| Compound | Symmetry | System | Method | Work function [eV] |
|---|---|---|---|---|
| Sc$_{9}$Sn$_{2}$N$_{8}$ (0001) surface | #164 | - | r2SCAN+rVV10 | 4.99 |
| BaRhPdInPb (101) surface | #129 | - | r2SCAN | 2.84 |
| YGe$_{6}$Te$_{2}$ (0001) surface | #166 | - | r2SCAN | 5.68 |
| Zr$_{4}$CuAl$_{7}$ (100) surface | #10 | - | r2SCAN | 4.13 |
| As$_{3}$Se$_{2}$ (01$\bar{1}$2) surface | #166 | - | vdW-DF-cx | 4.78 |
| Hf$_{2}$VSi$_{2}$ (100) surface | #127 | - | r2SCAN | 3.93 |
| Ru2ZnSn | P4/mmm | (103) surface | r2SCAN+rVV10 | 4.66 |
| Co$_{3}$Sn$_{4}$ (10$\bar{1}$) surface | #12 | - | r2SCAN | 4.37 |
| YAu$_{3}$ (011) surface | #59 | - | r2SCAN | 4.67 |
| Sr2LaAl2O7 | I4/mmm | (001) surface | r2SCAN | 4.11 |
| Sc2AgZn | Fm-3m | (111) surface | r2SCAN | 3.17 |
| Pd$_{16}$B$_{3}$ (20$\bar{1}$) surface | #15 | - | r2SCAN | 4.63 |
| Pt4Cu | I4/m | (121) surface | r2SCAN | 5.59 |
| V$_{6}$NiGe (211) surface | #200 | - | PBEsol | 4.22 |
| L12 MnPt$_{3}$ (111) surface | #221 | - | r2SCAN | 5.14 |
| NiCu11Ge3Sb | P21/m | (001) surface, no spin | r2SCAN | 4.50 |
| NdPtSb (100) surface | #216 | - | r2SCAN | 3.66 |
| Fe$_{3}$Co (311) surface | #123 | - | r2SCAN | 4.16 |
| Re$_{3}$Si$_{4}$Te$_{3}$ (110) surface | #229 | - | r2SCAN+rVV10 | 4.88 |
| Ba$_{2}$NiGe$_{2}$ (40$\bar{1}$) surface | #12 | no spin | r2SCAN | 2.13 |
| ScTi$_{8}$O$_{6}$ (101) surface | #13 | - | r2SCAN | 3.40 |
| Sc$_{5}$Ir$_{4}$Ga (130) surface | #83 | - | r2SCAN | 3.95 |
| Cs$_{4}$AsO$_{3}$ (0001) surface | #166 | - | r2SCAN+rVV10 | 2.20 |
| MoGaAl (010) surface | #63 | - | r2SCAN | 4.26 |
| PdRuTe4 | P21/c | (010) surface | r2SCAN+rVV10 | 4.64 |
| TaCoNi$_{2}$ (010) surface | #63 | - | r2SCAN | 4.80 |
| Ta$_{6}$NiOs (111) surface | #200 | no spin | r2SCAN | 3.89 |
| Ti$_{3}$O (110) surface | #65 | - | r2SCAN | 3.77 |
| La$_{5}$NSe$_{4}$ (151) surface | #12 | - | r2SCAN | 2.20 |
| Hf10Ga7 | P-31m | (20-21) surface | r2SCAN | 3.94 |
| RhPdAuIn2 | P2/m | (112) surface | r2SCAN+rVV10 | 4.76 |
| TaWCoPb (001) surface | #129 | - | r2SCAN | 4.43 |